* La2PbI2 (space group R-3m), +1% biaxial strain in the (001) plane, other dimensions held: rev-vdW-DF2 calculated electronic band gap 0.32 eV
* Sr3Ga3Ge2TaO14 (space group No. 150): DD-RSH-CAM calculated electronic band gap 7.37 eV
* RhNiPt2Al4 (space group No. 44), -2.4% axial strain in the [010] direction: DFT-r2SCAN (remark: doubtful: the k-mesh, or the interpolation on it, may be too coarse) cell parameter a 5.916 angstrom, unit-cell edge length c 12.53 angstrom, shortest bond length from Al to its first coordination sphere 2.551 angstrom, d_max from Al to its first coordination shell 3.188 angstrom
* Ta2Al3 (space group No. 63), at a pressure of 10 GPa: EAM (force field) (remark: doubtful: it relaxed to a cell whose proportions differ from the given one's by over 8%) average volume per atom 16.6 A^3/atom
* Fe3Co4Ni5 (space group No. 25), biaxially strained by +1.5% in the (001) plane: DFT-PBEsol density of states N(E) averaged over approximately E_F ± 0.4 eV 0.929 states/eV per atom, spin polarisation near the Fermi level -42.13 %, largest on-site spin moment 2.696 Bohr magnetons, strain energy 3.896 meV atom⁻¹, average in-plane stress (σ_xx + σ_yy)/2 (tensile > 0) 3.853 GPa
* thiourea (CH4N2S) phase VI (space group No. 62), at a pressure of 4 GPa: rVV10 average volume per atom 8.9 A^3/atom
* Cu2NiSn (space group No. 123): DFT-HSE06 (remark: without LO-TO splitting) highest-frequency Γ mode without LO–TO splitting 212 1/cm
* ordered CsRbTe0.5Se0.5 (space group No. 74): vdW-DF (remark: doubtful: it includes the strain energy of another functional's geometry) E_f -1.27 eV/atom
* HfZrAg (space group I4mm): MS-PBEl average volume per atom 20.8 A^3/atom
* NaSrSb (space group No. 194): DFT (LDA) elastic stiffness constant C44 17.06 GPa, Poisson's ratio (Hill) 0.335, longitudinal wave velocity of the polycrystalline aggregate 3.396 km s⁻¹, transverse sound velocity v_t of the polycrystalline aggregate 1.693 km s⁻¹, θ_D from elastic constants 182.4 K
* Co2Pt2NiAl (space group No. 12), -3% axial strain in the [001] direction: DFT-PBEsol magnetization M 0.59 μ_B/atom
* ZrTaPt8 (space group No. 65): SCAN (remark: doubtful: it includes the strain energy of another functional's geometry) E_f -0.43 eV/atom